Simulation summary

r²SCAN gives AuPtSr3 (Cmmm, no. 65) a per-atom electron population of the occupied Pt(5d) states of 9.6, a DOS-weighted average of E − E_F over occupied Pt 5d states of -2.81 eV, a per-atom electron population of the occupied Au(5d) states of 9.9 and a DOS-weighted average of E − E_F over occupied Au 5d states of -4.32 eV. r²SCAN gives AgK3Rb4F8 (R-3m, no. 166) a per-atom electron population of the occupied Rb(4p) states of 6.0, a Rb 4p-band center vs. VBM (occupied states) of -8.97 eV, a per-atom electron population of the occupied K(3p) states of 6.0, a K 3p-band center vs. VBM (occupied states) of -11.28 eV, a per-atom electron population of the occupied Ag(4d) states of 10 and an Ag 4d-band center vs. VBM (occupied states) of -0.74 eV. r²SCAN predicts that OsScB2 (Pnma, no. 62) has a per-atom electron population of the occupied Sc(3d) states of 1.9, a DOS-weighted average of E − E_F over occupied Sc 3d states of -2.73 eV, a per-atom electron population of the occupied Os(5d) states of 6.8, a DOS-weighted average of E − E_F over occupied Os 5d states of -3.59 eV, a per-atom electron population of the occupied B(2p) states of 2.6 and a DOS-weighted average of E − E_F over occupied B 2p states of -4.76 eV. r²SCAN gives SrAg6In6 (Immm) a per-atom electron population of the occupied Ag(4d) states of 9.8, a DOS-weighted average of E − E_F over occupied Ag 4d states of -5.22 eV, a per-atom electron population of the occupied In(5s) states of 1.3, a DOS-weighted average of E − E_F over occupied In 5s states of -5.48 eV, a per-atom electron population of the occupied In(5p) states of 2.3 and a DOS-weighted average of E − E_F over occupied In 5p states of -3.08 eV. r²SCAN predicts that CoTmSi (Pnma, no. 62) has a per-atom electron population of the occupied Tm(5d) states of 2.3, a DOS-weighted average of E − E_F over occupied Tm 5d states of -2.70 eV, a per-atom electron population of the occupied Co(3d) states of 7.9, a DOS-weighted average of E − E_F over occupied Co 3d states of -1.87 eV, a per-atom electron population of the occupied Si(3p) states of 3.1 and a DOS-weighted average of E − E_F over occupied Si 3p states of -3.09 eV. r²SCAN predicts that NbHf3Sc2N6 (C2/m, no. 12) has a per-atom electron population of the occupied N(2p) states of 4.2 and a DOS-weighted average of E − E_F over occupied N 2p states of -5.27 eV. r²SCAN gives ordered Ca2Hg0.5Cd0.5Pb (R-3m, no. 166) a per-atom electron population of the occupied Pb(6p) states of 4.2 and a DOS-weighted average of E − E_F over occupied Pb 6p states of -1.87 eV. r²SCAN gives Mn4Nb3Hf (P4/mmm, no. 123) a per-atom electron population of the occupied Hf(5d) states of 3.2, a DOS-weighted average of E − E_F over occupied Hf 5d states of -2.20 eV, a per-atom electron population of the occupied Nb(4d) states of 4.3, a DOS-weighted average of E − E_F over occupied Nb 4d states of -2.40 eV, a per-atom electron population of the occupied Mn(3d) states of 5.9 and a DOS-weighted average of E − E_F over occupied Mn 3d states of -1.46 eV. r²SCAN+rVV10 gives C11H6O4 (P-1, no. 2) a per-atom electron population of the occupied C(2p) states of 2.6, a C 2p-band center vs. VBM (occupied states) of -5.19 eV, a per-atom electron population of the occupied H(1s) states of 0.7, a H 1s-band center vs. VBM (occupied states) of -5.58 eV, a per-atom electron population of the occupied O(2p) states of 4.5 and an O 2p-band center vs. VBM (occupied states) of -4.20 eV. r²SCAN+U gives GaFeKF6 (C2/c, no. 15) a per-atom electron population of the occupied Ga(4p) states of 0.5, a Ga 4p-band center vs. VBM (occupied states) of -6.45 eV, a per-atom electron population of the occupied F(2p) states of 5.6 and a F 2p-band center vs. VBM (occupied states) of -5.07 eV. r²SCAN+rVV10 predicts that C16H12BrFO2S (P-1, no. 2) has a per-atom electron population of the occupied C(2p) states of 2.7, a C 2p-band center vs. VBM (occupied states) of -4.88 eV, a per-atom electron population of the occupied H(1s) states of 0.7, a H 1s-band center vs. VBM (occupied states) of -5.46 eV, a per-atom electron population of the occupied O(2p) states of 4.4 and an O 2p-band center vs. VBM (occupied states) of -4.06 eV. r²SCAN+rVV10 predicts that Cs6Au2OCl2 (C2/m) has a per-atom electron population of the occupied Cl(3p) states of 5.8 and a Cl 3p-band center vs. VBM (occupied states) of -3.25 eV. r²SCAN predicts that SnGa2Au2Ba (P-3m1, no. 164) has a per-atom electron population of the occupied Ba(5p) states of 5.9, a DOS-weighted average of E − E_F over occupied Ba 5p states of -13.82 eV, a per-atom electron population of the occupied Au(5d) states of 9.6, a DOS-weighted average of E − E_F over occupied Au 5d states of -4.97 eV, a per-atom electron population of the occupied Ga(4s) states of 1.5 and a DOS-weighted average of E − E_F over occupied Ga 4s states of -5.96 eV. r²SCAN gives Ga6AlSn (P4/mmm) a per-atom electron population of the occupied Ga(4s) states of 1.3, a DOS-weighted average of E − E_F over occupied Ga 4s states of -5.27 eV, a per-atom electron population of the occupied Ga(4p) states of 1.8, a DOS-weighted average of E − E_F over occupied Ga 4p states of -4.28 eV, a per-atom electron population of the occupied Al(3p) states of 1.8 and a DOS-weighted average of E − E_F over occupied Al 3p states of -4.84 eV. r²SCAN predicts that K2AlI6O18 (R-3, no. 148) has a per-atom electron population of the occupied O(2p) states of 4.9 and a DOS-weighted average of E − E_F over occupied O 2p states of -2.31 eV. r²SCAN gives Sn4Ni3 (R-3m, no. 166) a per-atom electron population of the occupied Ni(3d) states of 8.9, a DOS-weighted average of E − E_F over occupied Ni 3d states of -2.03 eV, a per-atom electron population of the occupied Sn(5s) states of 1.5, a DOS-weighted average of E − E_F over occupied Sn 5s states of -7.53 eV, a per-atom electron population of the occupied Sn(5p) states of 2.7 and a DOS-weighted average of E − E_F over occupied Sn 5p states of -3.63 eV. r²SCAN predicts that Cs2KZnF6 (Fm-3m) has a per-atom electron population of the occupied F(2p) states of 5.7 and a DOS-weighted average of E − E_F over occupied F 2p states of -1.68 eV. r²SCAN+rVV10 predicts that Sn2BaTl2S4 (C2/m, no. 12) has a per-atom electron population of the occupied Tl(6s) states of 1.8, a Tl 6s-band center vs. VBM (occupied states) of -5.48 eV, a per-atom electron population of the occupied Tl(6p) states of 1.1, a per-atom electron population of the occupied Ba(5p) states of 6.0, a Ba 5p-band center vs. VBM (occupied states) of -13.30 eV and a per-atom electron population of the occupied Sn(5s) states of 1.5. r²SCAN+rVV10 gives C10H18FNO3 (P2_1, no. 4) a per-atom electron population of the occupied C(2p) states of 2.8, a C 2p-band center vs. VBM (occupied states) of -4.70 eV, a per-atom electron population of the occupied H(1s) states of 0.7, a H 1s-band center vs. VBM (occupied states) of -4.69 eV, a per-atom electron population of the occupied O(2p) states of 4.6 and an O 2p-band center vs. VBM (occupied states) of -3.40 eV. r²SCAN gives Ga2FeTa3Zr3 (P-62m, no. 189) a per-atom electron population of the occupied Zr(4d) states of 3.1, a DOS-weighted average of E − E_F over occupied Zr 4d states of -1.65 eV, a per-atom electron population of the occupied Ta(5d) states of 3.9, a DOS-weighted average of E − E_F over occupied Ta 5d states of -1.88 eV, a per-atom electron population of the occupied Fe(3d) states of 6.9 and a DOS-weighted average of E − E_F over occupied Fe 3d states of -2.24 eV. r²SCAN+U+rVV10 gives MnSb2F12 (P-1, no. 2) a per-atom electron population of the occupied Mn(3d) states of 5.1, a Mn 3d-band center vs. VBM (occupied states) of -1.33 eV, a per-atom electron population of the occupied Sb(5s) states of 0.6, a Sb 5s-band center vs. VBM (occupied states) of -8.88 eV, a per-atom electron population of the occupied Sb(5p) states of 0.8 and a Sb 5p-band center vs. VBM (occupied states) of -5.54 eV. r²SCAN+rVV10 predicts that MgPbGeCl6 (P-31c, no. 163) has a per-atom electron population of the occupied Cl(3p) states of 5.5 and a Cl 3p-band center vs. VBM (occupied states) of -2.83 eV. r²SCAN+rVV10 predicts that C5H3CdN5O2 (P21/c) has a per-atom electron population of the occupied N(2p) states of 3.3, a N 2p-band center vs. VBM (occupied states) of -4.14 eV, a per-atom electron population of the occupied H(1s) states of 0.7 and a H 1s-band center vs. VBM (occupied states) of -6.16 eV. r²SCAN gives Ba5Ge2Si (I4/mcm, no. 140) a per-atom electron population of the occupied Ba(5p) states of 6.0, a DOS-weighted average of E − E_F over occupied Ba 5p states of -14.24 eV, a per-atom electron population of the occupied Ge(4s) states of 1.7, a DOS-weighted average of E − E_F over occupied Ge 4s states of -7.67 eV, a per-atom electron population of the occupied Ge(4p) states of 4.0 and a DOS-weighted average of E − E_F over occupied Ge 4p states of -1.48 eV. r²SCAN+rVV10 gives InCd2TlBr6 (C2/c, no. 15) a per-atom electron population of the occupied Tl(6s) states of 2.0, a Tl 6s-band center vs. VBM (occupied states) of -3.98 eV, a per-atom electron population of the occupied Tl(6p) states of 0.8, a per-atom electron population of the occupied Cd(4d) states of 10, a Cd 4d-band center vs. VBM (occupied states) of -8.24 eV and a per-atom electron population of the occupied In(5s) states of 1.9. r²SCAN gives MnVAs (P4/nmm, no. 129) a per-atom electron population of the occupied As(4p) states of 4.1 and a DOS-weighted average of E − E_F over occupied As 4p states of -4.75 eV. r²SCAN gives Ta3InC (Cmcm) a per-atom electron population of the occupied C(2p) states of 3.2 and a DOS-weighted average of E − E_F over occupied C 2p states of -5.04 eV. r²SCAN gives RhCoTlSe3 (P2_1/m, no. 11) a per-atom electron population of the occupied Tl(6s) states of 1.9, a Tl 6s-band center vs. VBM (occupied states) of -5.36 eV, a per-atom electron population of the occupied Tl(6p) states of 1.0, a per-atom electron population of the occupied Co(3d) states of 7.6, a Co 3d-band center vs. VBM (occupied states) of -2.77 eV and a per-atom electron population of the occupied Rh(4d) states of 8.0. r²SCAN+rVV10 gives C10H8Cl2HgN2S2 (C2/c) a per-atom electron population of the occupied C(2p) states of 2.8, a C 2p-band center vs. VBM (occupied states) of -4.77 eV, a per-atom electron population of the occupied S(3p) states of 3.8, a S 3p-band center vs. VBM (occupied states) of -2.73 eV, a per-atom electron population of the occupied Cl(3p) states of 5.6 and a Cl 3p-band center vs. VBM (occupied states) of -1.31 eV. r²SCAN gives AlY4Ge8 (Pmm2, no. 25) a per-atom electron population of the occupied Ge(4p) states of 2.7 and a DOS-weighted average of E − E_F over occupied Ge 4p states of -3.08 eV. r²SCAN gives NbNiCu (Immm) a per-atom electron population of the occupied Nb(4d) states of 4.5, a DOS-weighted average of E − E_F over occupied Nb 4d states of -2.39 eV, a per-atom electron population of the occupied Ni(3d) states of 8.8, a DOS-weighted average of E − E_F over occupied Ni 3d states of -1.69 eV, a per-atom electron population of the occupied Cu(3d) states of 9.6 and a DOS-weighted average of E − E_F over occupied Cu 3d states of -3.25 eV. r²SCAN gives NbKSi2O7 (P4bm, no. 100) a per-atom electron population of the occupied K(3p) states of 6.0, a K 3p-band center vs. VBM (occupied states) of -11.09 eV, a per-atom electron population of the occupied Nb(4d) states of 2.5, a Nb 4d-band center vs. VBM (occupied states) of -3.45 eV, a per-atom electron population of the occupied Si(3p) states of 0.9 and a Si 3p-band center vs. VBM (occupied states) of -4.48 eV.